crystal; case; functional; remark; transition-state energy (relative to the separated reactants) [eV]; activation barrier (from the adsorbed state) [eV]; shift of the transition-state energy by the inhibitor (inhibited less uninhibited surface, each at its best site) [eV]
a-SiO₂ with an OH site density of 4.1 sites/nm²; "reaction O-H* + RuCpEt(CO)2 → O-RuEt(CO)2* + CpH (RuCpEt(CO)2 = dicarbonyl(cyclopentadienyl)(ethyl)ruthenium) at a full inhibitor layer of (dimethylamino)trimethylsilane (bound by SiMe3(NMe2) + H* → SiC3H9* + C2H7N; 2.8 per nm²), 1.45 nm² surface unit cell"; HSE06-D3(BJ)//r2SCAN+rVV10; "not checked against measurements; a higher saddle may lie on the way; an unconfirmed saddle; one patch of a glass that a learned potential made; the slab has a lower form"; 2.84; 3.46; 2.37